Simulation summary

At the r²SCAN level, an O atom (bonded to 2 In and 2 Zn; to 2 In, 1 Ga and 1 Zn without the defect; 3.09 Å from the defect) at interstitial H (charge -1; as H on metal; nearest metals In at 1.8 Å, In at 2.5 Å, In at 2.9 Å, Zn at 3.3 Å and Zn at 3.5 Å) in amorphous phase of In-Ga-Zn-O with 4:1:1 cation stoichiometry (remark: not checked against measurements; a learned potential made the glass; usually not the lowest form at this charge; includes a lasting rearrangement of the glass; without the cell's charged background, about 0.2 eV higher per unit of positive charge; with the core hole its sign may differ) shows an initial-state O 1s core-level binding energy shift relative to the O average in the defect-free film of -0.45 eV and an initial-state O 1s core-level binding energy shift relative to the same atom in the defect-free structure of -0.39 eV.

According to RPA+rSE@PBEsol//r2SCAN+rVV10, PH3 adsorbed on the α-cristobalite SiO2 (101) surface (4.9 single silanols nm⁻²) (adsorbed without dissociation, 0.61/nm²) (remark: not checked against measurements) has an adsorption energy, negative when adsorption is favourable of -0.30 eV.

According to r²SCAN, an In atom (bonded to 6 O; 2.92 Å from the defect) at interstitial H (charge +1; as a hydroxyl; nearest metals Zn at 2.5 Å, Ga at 2.5 Å, In at 2.6 Å, In at 2.8 Å and In at 2.9 Å) in amorphous phase of In-Ga-Zn-O with 3:1:2 cation stoichiometry (remark: such values missed their lab check, which had only other elements; a learned potential made the glass; the sign means little, as η is near 1) has a QCC C_Q for In-115 of 157 MHz and an EFG asymmetry parameter η of 0.90.

At the r2SCAN-D4//ωB97X-D3(BJ) level, the dissociative (e,2e) reaction of gas-phase CH2F leading to neutral CHF and the H⁺ ion (remark: not checked against measurements) shows a 0 K thermochemical threshold energy of 17.85 eV.

At the RPBE ΔSCF on r2SCAN+rVV10 geometries level, a C atom (bonded to 2 O and C) of intact adsorbed EtCOOH on 0.5 ML O(3-fold hollow)/Mo(110)-(2×1) (adsorbed at an areal density of 0.89/nm²) (remark: not checked against measurements) shows a C 1s binding energy shift relative to C bonded to 2 O and C in gas-phase propionic acid, after adding the work function of the adsorbate-free surface of -2.45 eV.

At the DD-r2SCAN level, a Hf dopant on an Al site in sapphire (Al2O3) (spin magnetic moments of 1 and 0 μB in charge states 0 and -1, respectively) shows a mass-weighted lattice relaxation ΔQ between the 0 and -1 charge states of 5.32 amu^½ Å and a largest single-atom relaxation between charge states 0 and -1 of 0.92 Å.

According to HSE, a silicon dangling bond back-bonded to three silicon atoms near the interface of Al2O3 with Si(001) (0.5 Å into the Si from interface 2, the lower (001) face of Si against Al2O3, total charge 0, reaction: Si• + H2 → Si-H + H) (remark: one path at one site in one model; the released atom ends up bonded, not free; this method missed its lab check) has an energy change from the isolated neutral dangling bond and gaseous H2 to the initial state of 0.16 eV, a transition-state energy relative to the isolated neutral dangling bond and gas-phase H2 of 1.17 eV, a final-state energy relative to the isolated neutral dangling bond and gas-phase H2 of 0.17 eV and a reaction energy for infinitely separated reactants and products of 1.06 eV.

According to ωB97M-V//ωB97X-D3(BJ), gaseous SbCl4 (name: antimony tetrachloride) has an energy change on structural relaxation of the cation after vertical ionization of -1.26 eV and an energy of the relaxed anion relative to the anion at the neutral geometry of -0.93 eV.

At the r²SCAN level, an interstitial Rh atom in monoclinic HfO2 (spin magnetic moments of 1 and 0 μB in charge states +4 and +3, respectively) (remark: an unsure charge correction; one charge would lose its carrier to a band; such energies were too low in their lab check) shows an Eem^vert (e⁻ capture, initial q = +4) of 4.10 eV.

At the r²SCAN level, an O atom (bonded to 1 In and 2 Ga; 2.24 Å from the defect) at an O vacancy (charge +2; the missing O was bonded to 1 In and 3 Ga; nearest metals Ga at 2.2 Å, In at 2.3 Å, Ga at 2.5 Å, Ga at 2.6 Å and Ga at 3.0 Å) in amorphous In-Ga-Zn oxide (In:Ga:Zn = 1:3:2) (remark: such values missed their lab check; a learned potential made the glass) shows a ¹⁷O NMR quadrupolar coupling parameter C_Q of 5.91 MHz and an EFG asymmetry parameter η of 0.51.

According to HSE, wurtzite Al0.67Sc0.33N with Si on 18.8% of the cation sites and compensating vacancies on 6.25% of the cation sites (stress-free, one quasi-random Al20Sc16Si9N48 cell, single domain) (remark: not checked against measurements) has an elastic stiffness C11 of 294 GPa, an elastic stiffness C12 of 143 GPa, an elastic stiffness C13 of 119 GPa, an elastic stiffness C33 of 190 GPa and an elastic stiffness C44 of 104 GPa.

According to RPBE//rev-vdW-DF2, the reaction AlH(N(CH3)2)2* → AlH(N(CH3)2)* + N(CH3)2* on Al-terminated γ-TiAl(110) (remark: this method puts whole depositions too far uphill) has a surface reaction energy ΔE, each adsorbate in its own cell of 0.35 eV.